{"compound": "reactant complex of the gas-phase oxidative addition WCp2 + Cl2 → WCp2Cl2", "system": "triplet state", "method": "ωB97X-D3(BJ)", "length of the chlorine–chlorine bond that breaks during the reaction [angstrom]": 1.98, "Mayer bond index of the scissile Cl–Cl bond": 1.10, "r(W–Cl) for the shorter of the bonds formed in the reaction [angstrom]": 4.06, "tungsten–chlorine Mayer bond order for the shorter bond formed during the reaction": 0.00, "W–Cl bond length (longer bond formed by the reaction) [angstrom]": 4.53, "Mayer bond order of the longer W-Cl bond formed in the reaction": 0.00}